* NaMn2Mo2O10H3 (C2/m): r2SCAN+U n(H 1s) per atom summed over filled states 0.3, centroid of the occupied H 1s PDOS (E_VBM = 0) -7.81 eV
* Rb2MnSnO4 (#82): r2SCAN+U n(Sn 5p) per atom summed over filled states 1.0, centroid of the occupied Sn 5p PDOS (E_VBM = 0) -4.10 eV, n(O 2p) per atom summed over filled states 5.2, centroid of the occupied O 2p PDOS (E_VBM = 0) -2.90 eV